When ordered GaP0.75As0.25 in No. 121 (keeping the Ga4P3Sb lattice) is calculated with DFT (PBEsol), the median energy of the optical transitions is 3.958 eV. We ran DFT (PBEsol) on La2ZrO2 (lanthanum zirconium oxide) in No. 139 and found that its lattice constant a is 3.919 Å, its lattice constant c is 15.71 Å, its density is 5.522 g/cm³ and its mean distance to the nearest neighbour is 2.634 Å. When the Ti-Ta-Co-Ag compound TiTaCo3Ag in No. 160 is calculated with hybrid DFT (HSE06), the density of states within about 0.2 eV of the Fermi level is 0.394 states/eV per atom, the spin polarisation near the Fermi level is 44.19 % and the largest spin moment on one atom is 2.020 μB. We ran DFT (PBEsol) on ZrPtSi3 (zirconium platinum silicide) in No. 10 and found that its lowest optical phonon at the zone centre (negative if imaginary) is 51.17 cm⁻¹. We ran hybrid DFT (HSE06) on ZrW3Si2 (zirconium tungsten silicide) in No. 42 and found that its density of states within about 0.2 eV of the Fermi level is 0.536 states/eV per atom. We ran MS-B86bl on PbMoF6 (lead molybdenum fluoride) in No. 148 and found that its magnetic moment is 0.2 μB per atom. We ran DFT (r2SCAN) on GdNbO4 in C2/c (-1% uniaxial strain along [010]) and found that its volume is 13 Å³ per atom. When an atomically thin sheet of ordered GeSe0.5Te0.5 (in-plane strain: +1.5%, biaxial) is calculated with DFT (PBEsol) (remark: doubtful), the electron affinity is 3.7 eV.